Calculated properties

At the DD-PBE0 on HSE06 geometries level, Ti at the Hf position neighboring an O self-interstitial in baddeleyite-type hafnium(IV) oxide (charge -1, spin 1/2, about C1 symmetry, nucleus: Hf with 7 O at 2.05 to 2.25 Å, 3.16 Å from the atom with the most spin) (remark: this charge is never the stable one; the isotropic part lacks core polarization) shows an A_iso(¹⁷⁷Hf) of -10.4 MHz and an axial part (A∥ − A_iso)/2 of the ¹⁷⁷Hf hyperfine tensor of -0.38 MHz.